Simulation summary

La2IrZn2 (C2/m) by DFT-r2SCAN => elastic constant (C44) 28.8 GPa, elastic constant (C55) 20.8 GPa, elastic constant (C66) 18.7 GPa, elastic constant (C15) 5.3 GPa, elastic constant (C25) 3.3 GPa, elastic constant (C35) 8.5 GPa
Pd2Mg2Si3 (No. 12) by DFT-r2SCAN => elastic constant (C44) 63.0 GPa, elastic constant (C55) 52.9 GPa, elastic constant (C66) 22.1 GPa, elastic constant (C15) 5.1 GPa, elastic constant (C25) 1.6 GPa, elastic constant (C35) 20.6 GPa
C6H15AgF6N3P (P-1) by r2SCAN+rVV10 => elastic constant (C11) 31.9 GPa, elastic constant (C12) 12.8 GPa, elastic constant (C13) 17.7 GPa, elastic constant (C22) 24.2 GPa, elastic constant (C23) 14.3 GPa, elastic constant (C33) 34.6 GPa
inverse spinel Ga2NiO4 (No. 74) by r2SCAN+U => elastic constant (C11) 336 GPa, elastic constant (C12) 116 GPa, elastic constant (C13) 170 GPa, elastic constant (C22) 361 GPa, elastic constant (C23) 164 GPa, elastic constant (C33) 309 GPa
SnSr2Te3 (No. 71) by r2SCAN+rVV10 => elastic constant (C44) 13.5 GPa, elastic constant (C55) 45.1 GPa, elastic constant (C66) 13.5 GPa
Ir2CrTi3 (No. 65) by DFT-r2SCAN => elastic constant (C11) 373 GPa, elastic constant (C12) 170 GPa, elastic constant (C13) 142 GPa, elastic constant (C22) 376 GPa, elastic constant (C23) 137 GPa, elastic constant (C33) 400 GPa
ScAg7F12 (No. 148) by DFT-r2SCAN => elastic constant (C11) 94.3 GPa, elastic constant (C12) 70.4 GPa, elastic constant (C13) 48.6 GPa, elastic constant (C33) 52.6 GPa, elastic constant (C44) 9.5 GPa, elastic constant (C14) 0.7 GPa
AgLa4GeN (No. 63) by DFT-r2SCAN => elastic constant (C44) 17.6 GPa, elastic constant (C55) 43.5 GPa, elastic constant (C66) 14.8 GPa
bloedite-type Na2Fe(SO4)2·4H2O by r2SCAN+U => elastic constant (C44) 20.8 GPa, elastic constant (C55) 20.6 GPa, elastic constant (C66) 26.6 GPa, elastic constant (C15) -0.6 GPa, elastic constant (C25) -0.2 GPa, elastic constant (C35) 2.1 GPa
SbAs3Te6 (P21/m) by r2SCAN+rVV10 => elastic constant (C44) 5.4 GPa, elastic constant (C55) 9.6 GPa, elastic constant (C66) 23.6 GPa, elastic constant (C15) 3.6 GPa, elastic constant (C25) 4.3 GPa, elastic constant (C35) -4.1 GPa
GaAuZr (No. 186) by DFT-r2SCAN => elastic constant (C11) 236 GPa, elastic constant (C12) 118 GPa, elastic constant (C13) 77.7 GPa, elastic constant (C33) 183 GPa, elastic constant (C44) 75.1 GPa
FeCo5 (C2/m) by DFT-r2SCAN => elastic constant (C44) 71.1 GPa, elastic constant (C55) 68.3 GPa, elastic constant (C66) 106 GPa, elastic constant (C15) 50.2 GPa, elastic constant (C25) -50.2 GPa, elastic constant (C35) 3.7 GPa